amorphous GaZnO_x (Ga/Zn = 1/5), O atom (bonded to 1 Ga and 3 Zn at 1.83 to 2.04 Å), defect-free, quenched sample 6
functional: HSE06 on r²SCAN geometries
remark: such values missed their lab check; a learned potential made the glass
oxygen-17 quadrupolar coupling C_Q: 2.83 MHz

HZO (#7), yttrium–scandium defect pair (Y_{Zr}–Sc_{Hf}), polar orthorhombic phase, Hf and Zr in alternate (001) planes, charge 0
functional: r2SCAN
atoms-in-molecules (AIM) charge of one oxygen atom 3.0 Å from the defect's center: -1.34 e
atoms-in-molecules (AIM) charge of one oxygen atom 3.4 Å from the defect's center: -1.33 e
atoms-in-molecules (AIM) charge of one oxygen atom 3.7 Å from the defect's center: -1.33 e
atoms-in-molecules (AIM) charge of one oxygen atom 3.8 Å from the defect's center: -1.35 e
atoms-in-molecules (AIM) charge of one oxygen atom 3.9 Å from the defect's center: -1.32 e
average net Bader charge of 2 oxygen atoms at a distance of 4.0 Å from the defect centre: -1.34 e

zinc telluride (#216), hydrogen–phosphorus defect pair (H_{i}–P_{Te}), charge 0, C3v symmetry, local vibrational mode: the 4th highest of 7 found about its light atoms
functional: r2SCAN
remark: the defect has a further local mode, which wasn't calculated
harmonic wavenumber ν̃: 244 cm-1

fluorine-doped rutile GeO2 (P42/mnm), 2.08% O-site substitution, 1.5×10²¹ cm⁻³, periodic array of neutral dopants, at the undoped r2SCAN lattice, no spin-orbit coupling
functional: HSE06 on r²SCAN geometries
remark: not checked against measurements
scattering potential of the dopant for conduction electrons (product of cell volume and r.m.s. matrix element, wave vector change 0.73 Å⁻¹, 1.54 eV from the band edge): 30 eV Å³

polar orthorhombic hafnium dioxide (#29), magnesium–fluorine defect pair (Mg_{Hf}–F_{O}), charge 0, spin 1/2, on the O site with 3 Hf at a mean 2.10 Å, about C1 symmetry, nucleus: O with 1 Mg at 2.10 Å and 2 Hf at 2.24 to 2.27 Å, with the most spin
functional: HSE06
remark: this charge is never the stable one; the electron may be partly the host's own
smallest-magnitude principal value of the ¹⁷O hyperfine tensor: 78.2 MHz
¹⁷O principal hyperfine coupling constant (middle by magnitude): 79.5 MHz
¹⁷O HFC principal value Aii (greatest in magnitude): -299 MHz
core correction A1c to the ¹⁷O Fermi-contact hyperfine coupling: 107 MHz

polar orthorhombic Hf0.5Zr0.5O2 (space group Pca2_1) with 6.25% of the cations replaced by Sc and 3.12% by W, stress-free, one quasi-random Zr15Hf14Sc2WO64 cell, uniform polarization reversal with oxygen crossing the cation planes, through Pbcm
functional: r2SCAN
remark: the same calculation in r2SCAN+rVV10 missed its lab check; real films switch at far lower fields
Ec (intrinsic, max. path slope, forward): 16.7 MV/cm
intrinsic coercive field from max. dE/dP along the path, backward switching: 16.6 MV/cm

clean (110) surface of Ta, reaction WCl4* → WCl3* + Cl* (further dissociation; following WCl5 → WCl4* + Cl*; the grafted W is bonded to four Ta of the surface), 1.23 nm² cell
functional: r²SCAN+rVV10
remark: not checked against measurements; other bonds change too; the starting surface has a lower form
reaction energy: -1.66 eV

the gas-phase insertion VCl4 + SiF2 → V(SiClF2)Cl3
functional: ωB97X-D3(BJ)
reaction entropy ΔSr (298 K, 1 bar): -148.6 J/(mol K)
ΔZPE of reaction: 6.5 kJ/mol

amorphous indium tin zinc oxide (In:Sn:Zn = 3:1:2 in atomic ratio) with interstitial hydrogen, 145-atom sample no. 2, Fermi level at the conduction band minimum, against ½H2
functional: DD-PBE0
remark: a learned potential made the glass; not checked against measurements; includes a lasting rearrangement of the glass
formation energy at the energetically preferred site for a hydroxyl beside a pair of trapped electrons, net charge -1: -0.17 eV

a 6-atom Ti cluster on Pt(111), lowest heaped or upright form
functional: r²SCAN+rVV10
remark: the heaped form may be barely stable, or a saddle
shortest Ti-Ti distance in the cluster: 2.45 Å
minimum distance to surface Pt atoms: 2.31 Å
net Bader charge of the cluster: 5.04 e
net spin magnetisation of the cluster by Hirshfeld partitioning: 2.9 Bohr magnetons
adhesion energy relative to the free cluster frozen in its supported geometry (positive = bound): 22.09 eV

cluster of 5 aluminum atoms on an octahedrally coordinated (1T) SnS2 monolayer, lowest heaped or upright form
functional: r²SCAN+rVV10
shortest Al-Al distance in the cluster: 2.64 Å
minimum distance to surface S atoms: 2.27 Å
net Bader charge of the cluster: 5.06 e
net spin magnetisation of the cluster by Hirshfeld partitioning: 0.6 Bohr magnetons
adhesion energy relative to the free cluster frozen in its supported geometry (positive = bound): 5.77 eV

tantalum mononitride (#187), rhenium hopping between interstitial positions
functional: optB86b-vdW on r²SCAN geometries
remark: not checked against measurements
in-plane migration barrier, (001) plane: 1.23 eV
migration barrier in all three dimensions: 2.89 eV
solution energy at the highest saddle point, relative to bulk Re: 14.77 eV

the aqueous cleavage of the Si-O bond of Si(C(CH3)3)(CH3)2-OSiH3 (a cluster model of a silylated oxide or low-k film) by HF, 3 further explicit waters, etchant at 1 mol/L, direct path with no adduct
functional: r²SCAN-D4/SMD//B3LYP-D4
remark: this method missed its lab check
activation free energy at 25 °C (largest rise from the reactants or any earlier minimum): 112.4 kJ/mol
log10(k_Eyring/s⁻¹) per bond at 25 °C with 1 mol/L etchant: -6.9

titanium monosilicide (#62), vacancy-mediated bismuth diffusion, on Si's site, paired with a vacancy of Si, axes b < c < a
functional: r2SCAN
remark: not checked against measurements; an upper bound; activation energies built on it missed their lab check
migration energy along [010]: 3.79 eV
Em (3D), upper bound: 4.51 eV
highest saddle-point energy for solute jumps, relative to the most stable solute–vacancy pair: 0.37 eV

bare Ir(111) slab, N atom (bonded to 2 C and Zr, and to Ir of the surface; one of 2 alike) of intact adsorbed Zr(NEtMe)4, coverage 0.63 per nm²
functional: RPBE ΔSCF on r²SCAN+rVV10 geometries
remark: not checked against measurements
core-level N 1s binding-energy shift (relative to N bonded to 2 C and Zr in gaseous Zr(NEtMe)4, after adding the adsorbate-free surface's work function): 0.63 eV

Ba4Ti3O10 member of the Ruddlesden-Popper homologous series, (001) film at -2% biaxial strain, space group Fmm2
functional: r²SCAN+rVV10
remark: not checked against measurements
ECoN(Ti): 5.9
maximum atomic displacement of Ti relative to its ideal position: 0.06 Å
maximum atomic displacement of O relative to its ideal position: 0.12 Å